{"formula": "Pt2S2SeTe", "sg": "Cm", "case": "neutral S vacancy (site 2 of 4), 36-atom cell, from the pure elements", "xc": "HSE06+D3(BJ)", "remark": "doubtful: it includes the strain energy of another functional's geometry", "formation energy E_f [eV]": 2.2}
{"formula": "Pt5Pd3(110) surface", "sg": "#123", "case": "9.8 Å thick film", "xc": "EAM (force field)", "surface energy γ [J/m^2]": 2.1}